Simulation summary

PBEsol ΔSCF on HSE06+D3(BJ) geometries predicts that a Se atom (bonded to 1 O at 1.72 Å and 3 W at 2.49 to 2.54 Å; 1.7 Å from the defect's centre; 1.4 Å into the monolayer WSe2 from the interface) at an O dangling bond (backed by one Hf) (charge +1; 0.3 Å into the amorphous HfO2 from the interface) in a stack of non-crystalline HfO2 on top of a single WSe2 monolayer (remark: atoms' shifts narrowly missed their lab check; one small model of the interface; includes a wider rearrangement of the stack; atoms move off their sites) has a chemical shift of the Se 3d line relative to its mean in defect-free monolayer WSe2 of 1.83 eV, an initial-state part of the Se 3d shift (relative to the mean line inside the monolayer WSe2 without the defect) of 1.95 eV and a final-state (screening) part of the Se 3d shift (relative to the mean line inside the monolayer WSe2 without the defect) of -0.12 eV.
r²SCAN+rVV10//rev-vdW-DF2 predicts that the surface step CH3CH2OH* + F* → CH3CH2O* + HF* on the (111) face of platinum (remark: the same calculation in rev-vdW-DF2 missed its lab check; a lower minimum lies just before the saddle; the top lies below the separated reactants or products) has an E_act vs. separately adsorbed reactants of -0.17 eV.
HSE06 gives Y_Al–Mg_Al in AlN (charge 0, spin 1/2, about Cs symmetry, nucleus: N with 3 Al at 1.85 to 1.88 Å and 1 Y at 2.14 Å, 3.7 Å from the atom with the most spin, mean of 2 alike) a site-projected net spin of p character (PAW sphere) of 0.015 electrons.
HSE06 ΔSCF on r²SCAN+rVV10 geometries gives a Hf atom (in Cl3Hf; bonded to 3 Cl, and to 2 O of the surface) of reacted HfCl4 (split into Cl3Hf (on Hf and O) and Cl (on Hf)) on bare, unpassivated amorphous HfO2 (adsorbate coverage of 0.84 per nm²) (remark: not checked against measurements; one small patch, and a learned potential made the glass; other products may be lower; less sure for a transition metal in a compound) a Hf 4f7/2 core-level shift with respect to Hf bound to 4 Cl atoms in gaseous HfCl4 of -1.92 eV.
r2SCAN gives a Si vacancy close to the interface between pseudomorphic Si and the underlying Si0.75Ge0.25(001) (7.4 Å from interface 1 into the Si, bonded to 4 Si atoms) (remark: one site in one model; one charge is only metastable; the same calculation in HSE06 missed its lab check) an E_t − E_v (+2/+1), Si0.75Ge0.25 of -0.24 eV, an E_t − E_v (+1/0), Si0.75Ge0.25 of -0.13 eV and an E_t − E_v (-1/-2), Si0.75Ge0.25 of 0.56 eV.
PBEsol on HSE06 geometries gives a Ga dangling bond (backed by three N) with added F (charge 0; at the interface at the metal face (0001) of Al0.25Ga0.75N; nearest its centre are F at 1.6 Å, Ga at 1.6 Å and O at 1.8 Å) in a stack of SiO2 on polar-face Al0.25Ga0.75N (remark: atoms' shifts narrowly missed their lab check; one small model of the interface; the passivant doesn't stay bonded at the defect; the defect has rebonded away from its first site) a defect-induced initial-state ΔE_B(Ga 2p) for one atom at a distance of 1.6 Å from the defect center of 0.77 eV, a defect-induced initial-state ΔE_B(O 1s) for one atom at a distance of 1.8 Å from the defect center of 1.13 eV, a defect-induced initial-state ΔE_B(N 1s) for one atom at a distance of 1.8 Å from the defect center of -0.34 eV, a defect-induced initial-state ΔE_B(Al 2p) for one atom at a distance of 1.9 Å from the defect center of -1.25 eV, a defect-induced initial-state ΔE_B(N 1s) for one atom at a distance of 2.5 Å from the defect center of 0.53 eV and a defect-induced initial-state ΔE_B(Ga 2p) for one atom at a distance of 2.8 Å from the defect center of 0.55 eV.
optB88-vdW//rev-vdW-DF2 predicts that SiHI2 on Ni/Si-terminated NiSi(111) with 1.9 dmap nm⁻² preadsorbed (1.54 nm² cell, dmap: 1-dimethylamino-2-propoxide) (remark: the same calculation in rev-vdW-DF2 missed its lab check on clean surfaces; the layer has a lower arrangement that the search missed) has a formation energy w.r.t. HI(g) + SiH4(g) + H2(g) of -2.91 eV.
rev-vdW-DF2 gives the reaction AlH2(EtCp)* → AlH(EtCp)* + H* on Al/Ru-terminated RuAl(110) (remark: this method puts whole depositions too far uphill; an adsorbate's ring lies on the surface, and has nearly left its metal) a reaction energy relative to isolated adsorbed species, without coadsorbate interactions of 0.05 eV.
rev-vdW-DF2 gives Al(N(CH3)2)Cp adsorbed on Al-terminated Ni2Al3(10-11) (remark: this method missed its lab check) a formation energy (reference phases: Al(s), CH4(g), NH3(g), H2(g)) of 5.36 eV.
r2SCAN predicts that an O atom (bonded to 3 Ga; 3.11 Å from the defect) at an O vacancy holding two H (charge +2; as one H on metal and a hydroxyl; the missing O was bonded to 2 Ga and 2 Zn; nearest metals Ga at 1.7 Å, Ga at 2.3 Å, Zn at 2.4 Å, Zn at 2.5 Å and Ga at 3.5 Å) in a-Ga-Zn-O (cation ratio Ga:Zn = 2:1) (remark: such values missed their lab check; a learned potential made the glass; the sign means little, as η is near 1) has a ¹⁷O quadrupolar coupling constant C_Q of 3.92 MHz and a η (EFG) of 0.94.
rev-vdW-DF2 predicts that Co(Me-amd)2 adsorbed on Co/Si-terminated CoSi(100) precovered with 14.1 Si per nm² (1.56 nm² cell, Me-amd: N,N'-dimethylacetamidinate) (remark: the surface itself rearranges) has a d(Co_ads–Si_surf), shortest of 2.14 Å, a d(N_ads–Si_surf), shortest of 1.85 Å, a d_max(C-N) within the adsorbate of 1.46 Å, a d(C–C) in the adsorbate of 1.50 Å and a d_max(Co-N) within the adsorbate of 2.02 Å.
RPBE//rev-vdW-DF2 predicts that the elementary step AlH2Cl* → AlH2* + Cl* on D0₂₃-type ZrAl3(110) with Al termination has an activation barrier relative to the adsorbed reactant of 0.39 eV and a TS energy vs. gas-phase reactant of -1.31 eV.
HSE06 on r²SCAN geometries predicts that an O atom (bonded to 4 In; 2.52 Å from the defect) at an O vacancy with one H 2.3 Å away (charge -1; as H on metal; the missing O was bonded to 4 In; the metals nearest to the vacant site are Ga at 1.6 Å, In at 2.2 Å, In at 2.3 Å, In at 2.6 Å and In at 3.7 Å) in amorphous In-Ga oxide (In:Ga = 3:1) (remark: such values missed their lab check; a learned potential made the glass; it may ionize in a larger cell; metals trap two of the electrons, and in HSE06 such forms are almost never as stable as charge +1) has a ¹⁷O quadrupolar coupling constant C_Q of 3.09 MHz.
rev-vdW-DF2//r²SCAN+rVV10 predicts that the reaction Ni* + Hhfac(g) → Ni(hfac)* + 0.5 H2(g) at the added Ni atom (originally bonded to 3 Ni) on Ni(111) with a single adatom (cell area 1.30 nm²) (remark: not checked against measurements) has an energy change on ligand uptake of -1.47 eV.
rev-vdW-DF2 gives a single Rh_Ti substitution 2.2 Å below the (100) surface of TiN (remark: this method missed its lab check on pure metals) a reaction energy ΔE for host + Rh(s) → Rh-substituted host + Ti(s) of 5.39 eV and an E_seg (vs. equivalent site 4.2 Å deep, negative when this site is preferred) of -0.40 eV.
HISS predicts that Vac_Si–Sn_Si in α-quartz SiO2 (spin magnetic moments of 1 and 0 μB in charge states -1 and -2, respectively, metastable in charge state -2) (remark: the same atoms are lower as another defect; it has rearranged away from the named sites) has a mass-weighted lattice relaxation ΔQ between the -1 and -2 charge states of 9.66 amu^½ Å and a largest single-atom relaxation between charge states -1 and -2 of 0.77 Å.
r²SCAN+rVV10 on rev-vdW-DF2 geometries gives an ordered monolayer of the carboxylic acid C7H6O2 (R-COOH → RCOO* + H*, R = phenyl, H* on a surface anion) on pristine α-Al2O3(1-102) (remark: this kind of calculation missed its lab check) an optimal packing density in terms of energy per molecule, comparing 2.74 and 4.11 of 4.11 molecules/nm².
HSE06 on r²SCAN+rVV10 geometries predicts that a free-standing (101) film of 8 cation layers cut from polar orthorhombic (Pca21) Hf0.5Zr0.5O2 (polar axis c, Hf and Zr in alternate planes, at -3% biaxial strain, bare) (remark: not checked against measurements; it may have no barrier to the lower form; only metastable; the k-mesh can miss a band edge) has an ionisation energy of the positively polarised face of 4.90 eV, an E_vac − E_VBM at the negative polar surface of 7.57 eV, an electron affinity (EA) on the face with positive polarisation charge of 1.36 eV, an electron affinity (negative polarization face) of 4.03 eV and a theoretical bandgap energy (counting any surface states) of 3.54 eV.
PBEsol gives the band of the rock of NH2 bonded to Si (mixed with the Si-N stretch of NH2 bonded to Si; the higher in wavenumber of 2 such; 4 modes per cell) at the reacting site after the step N-MoF5* + NH3 → N-MoF4(NH2)* + HF (earlier: MoF6 binds at N-H and loses F as HF; one surface proton had also moved) on β-Si3N4(0001) with 6.0 NH2 and 6.0 NH per nm² (1.5 nm² cell) (remark: such values missed their lab check in r2SCAN+rVV10; the product may have lower forms; less sure, as it couples to atoms that were held) an intensity-weighted mean harmonic frequency of 882 cm^-1.
RPBE//rev-vdW-DF2 predicts that Ir(acac)(CO)2 adsorbed on Ir(111) precovered with 3.7 NH per nm² (1.61 nm² cell, acac: acetylacetonate) (remark: the same calculation in rev-vdW-DF2 missed its lab check on clean surfaces; the layer has a lower arrangement that the search missed; the search may have missed a lower arrangement of the layer) has an adsorption energy, with more negative values meaning stronger binding of -0.41 eV and an adsorption energy difference from the bare surface (positive if weaker) of 0.55 eV.
optB88-vdW//rev-vdW-DF2 gives the reaction MoO2(acac)2* → MoO(acac)2* + O* on Mo(321) precovered with 5.4 CH3 per nm² (1.67 nm² cell, acac: acetylacetonate) (remark: the same calculation in rev-vdW-DF2 missed its lab check on clean surfaces' barriers; the layer rearranges into a higher form than its reference, and a lower one may exist; the barrier may be far too high, as the path may not begin at the reactant's lowest pose; the search may have missed a lower arrangement of the layer) an activation barrier relative to the adsorbed reactant of 1.49 eV.
HSE06 ΔSCF on r²SCAN geometries gives an In atom (with a share of the trapped electrons; neighbours O at 2.12, 2.19, 2.21 and 2.49 Å; nearest metal In at 2.70 Å; 3.76 Å from the defect) at interstitial H (charge -1; as a hydroxyl; nearest metals Ga at 2.4 Å, Ga at 2.5 Å, In at 2.6 Å, Ga at 2.8 Å and In at 3.2 Å) in amorphous In-Ga-Zn oxide (In:Ga:Zn = 2:3:1) (remark: not checked against measurements; a learned potential made the glass; the structure isn't a minimum in HSE06; metals trap two of the electrons, and in HSE06 such forms are almost never as stable as charge +1; without the cell's charged background, about 0.2 eV higher per unit of positive charge) a ΔBE(In 3d) relative to the In mean in the defect-free film of -0.24 eV.
binary-encounter-Bethe (BEB) theory on G0W0 levels//ωB97X-D3(BJ) gives gaseous GaH3(py) (name: trihydrido(pyridine)gallium) (remark: not checked against measurements) a total electron ionization cross section at 10 eV of 0.0660 Å², a total electron ionization cross section at 12 eV of 0.997 Å², a total electron ionization cross section at 15 eV of 2.90 Å², a total electron ionization cross section at 20 eV of 6.52 Å², a total electron ionization cross section at 30 eV of 11.9 Å² and a total electron ionization cross section at 50 eV of 16.3 Å².
r²SCAN+rVV10 predicts that an m-Hf0.5Zr0.5O2 (001) slab in vacuum (P21/c, 6 cation layers) (Hf and Zr on alternating planes, 2×1 lateral cell, bare faces, 1 Zn_Hf + 1 V_O in each 53 Å² cell, dopants at the film centre) (remark: not checked against measurements) has an avg. effective CN of Zn of 4.6, an average bond length around zinc of 2.040 Å, an average q_Bader(Zn) of 1.34 e, a min. V_O–Zn spacing of 2.24 Å and an avg. bond-vector change (far from dopants) of 0.15 Å.
ωB97M-V/C-PCM//B3LYP-D4 gives peroxyacetic acid/HF oxidation of the Si-Si bond in the silicon cluster model SiHF2-SiH3, in water (3 more explicit waters, c(etchant) = 1 mol/L, etchant preassembled, oxidation in multiple steps) (remark: this method missed its lab check) a relative Gibbs energy of the pre-reactive complex (25 °C, separated reactants as zero) of 20.3 kJ/mol, a Gibbs free energy of the first transition state (Si-O bond formation and 3 H transfers) relative to the separated reactants at 25 °C of 42.3 kJ/mol, a ΔG(INT) vs. separated reactants (adduct, 25 °C) of 42.2 kJ/mol, a ΔG(25 °C) for separated reactants → TS2 (Si–Si and O–O cleavage with Si–O formation and H transfer) of 64.8 kJ/mol and a ΔG of the product complex vs. separated reactants (25 °C) of -539.6 kJ/mol.
a mean-field microkinetic model on RPBE//rev-vdW-DF2 (worse than guessing on published processes) predicts that thermal ALD of TiSi2 on Si/Ti-terminated C54-TiSi2(131) (axes a < b < c) from Ti(N(CH3)2)3Cp, then SiH2I2 (doses: 10 Pa for 2 s then 100 Pa for 10 s, with 5 s purges) (remark: this model missed its lab check; the precursor already loosens a ligand as it lands; the model has no sink for the precursor's carbon, so any that stays limits growth; saturation is unsure, as dense layers rebuild the surface; no growth of TiSi2; that may be false, as this functional puts deposition too far uphill) has a net Si gain per ALD cycle at a substrate temperature of 100 °C of 0.00 atoms/nm², a net Ti gain per ALD cycle at a substrate temperature of 100 °C of 0.00 atoms/nm², a net Si gain per ALD cycle at a substrate temperature of 200 °C of 0.00 atoms/nm², a net Ti gain per ALD cycle at a substrate temperature of 200 °C of 0.00 atoms/nm², a net Si gain per ALD cycle at a substrate temperature of 300 °C of 0.00 atoms/nm² and a net Ti gain per ALD cycle at a substrate temperature of 300 °C of 0.00 atoms/nm².
HSE06 on r²SCAN geometries gives an O atom (bonded to 2 In and 1 Ga; 3.36 Å from the defect) at an O vacancy with one H 4.1 Å away (charge -1; as H on metal; the missing O was bonded to 1 In and 2 Ga; the metals nearest to the vacant site are In at 1.6 Å, In at 1.6 Å, In at 2.9 Å, In at 3.2 Å and Ga at 3.5 Å) in a-In-Ga-O (cation ratio In:Ga = 2:1) (remark: such values missed their lab check; a learned potential made the glass; metals trap two of the electrons, and in HSE06 such forms are almost never as stable as charge +1) a ¹⁷O quadrupolar coupling constant C_Q of 5.61 MHz.
RPBE//rev-vdW-DF2 predicts that Rh(CH2CHCH2)3* dissociation into Rh(CH2CHCH2)2* and CH2CHCH2* on Rh(111) with 7.6 preadsorbed CO per nm² (A = 1.57 nm²) (remark: the path may rise further; any barrier to entering the layer is left out; only an estimate, as no saddle converged) has a TS energy vs. gas-phase reactant of 0.62 eV.
rev-vdW-DF2 predicts that SiH3SiHSiH3 adsorbed on Si-terminated IrSi(011) (axes b < a < c) precovered with 2.5 CH2CHCH2 per nm² (1.57 nm² cell) (remark: the layer rearranges into a higher form than its reference, and a lower one may exist; an adsorbate has partly split) has a d(Si_ads–Ir_surf), shortest of 2.34 Å, a shortest bond between an Si atom of the adsorbate and an Si atom of the surface of 2.51 Å, a d(H_ads–Si_surf), shortest of 1.70 Å, a d_max(Si-H) within the adsorbate of 1.67 Å and a longest intra-adsorbate Si-Si bond length of 2.73 Å.
one-shot HSE06 on r²SCAN+rVV10 orbitals and geometries gives a free-standing (001) film of 6 cation layers cut from α-PbO2-type (Pbcn) TiO2 (indexed on a 4.5 × 5.5 × 4.9 Å cell, 2×1 cell, with 2 HF taken up on each face per 50 Å² cell) (remark: not checked against measurements; these methods wrongly put other TiO2 phases below rutile) a ΔE vs. bulk rutile (P42/mnm) + free HF at 0 K of 10.7 meV per cation and an energy of the parent bulk crystal relative to bulk rutile (P42/mnm) of -8.7 meV per cation.
r2SCAN gives a Zn atom (bonded to 4 O; 3.97 Å from the defect) at an O vacancy (charge 0; the missing O was bonded to 1 Ga and 2 Zn; nearest metals Ga at 1.5 Å, Zn at 1.6 Å, Zn at 1.7 Å, Zn at 3.5 Å and Zn at 3.6 Å) in a-Ga-Zn-O (cation ratio Ga:Zn = 1:1) (remark: such values missed their lab check; a learned potential made the glass) a C_Q (e²qQ/h) of ⁶⁷Zn of -16.5 MHz and a η (EFG) of 0.78.
DD-r²SCAN predicts that an As_Ga center in GaP (energetically preferred configuration in each charge state) (remark: not checked against measurements) has a relaxation volume in charge state 0 of 9.1 Å³, a strain derivative of the formation energy in charge state 0 under tensile biaxial strain in the (001) plane of -59 meV/% and a strain derivative of the defect formation energy under uniaxial tension along [110], charge state 0 of -29 meV/%.